[PBEsol] tetragonal Pb4SnS5 (I4/mmm), Bi dopant on a Pb site (Bi_{Pb}) (site 2 of 2), 12.5% Bi doping: a = 4.161 Å, c-axis lattice parameter = 29.21 Å, average bond length at the dopant site (6 nearest neighbors) = 2.917 Å, ΔV_atom/V_atom = 0.082 %
[r²SCAN+D3(BJ)-ATM] stishovite (SiO2), Sb dopant on a Si site (Sb_{Si}), 1 out of 8 (remark: doubtful): total magnetic moment per cell = 0.500 μ_B, maximum local spin moment = 0.089 μ_B